At the r2SCAN with HSE06 band edges level, Mg on Zn's site in Mg2CdZnS4 [I-42m] (in the growth that favours it most) shows an E_form at the VBM (q = +2) of 0.28 eV and an E_form at the VBM (q = 0) of 0.00 eV.
According to r2SCAN with HSE06 band edges, a Mg_i center in trigonal MgZnO2 [P3m1] (in the growth that favours it most) (remark: further charges may be stable) has an E_form at the VBM (q = +2) of -1.66 eV.
According to RPA+ on HSE06's orbitals, diffusion of the Zr_Ga-V_Ga complex in wurtzite gallium nitride (-2 charge state) (remark: this method missed its lab check) has a 3D migration barrier of 2.72 eV.
At the r2SCAN with HSE06 band edges level, an O_As center in monoclinic IrSbAs [P21/c] (in the growth that favours it most) shows an E_form at the VBM (q = +1) of 1.64 eV, an E_form at the VBM (q = 0) of 2.61 eV and an E_form at the VBM (q = -1) of 2.90 eV.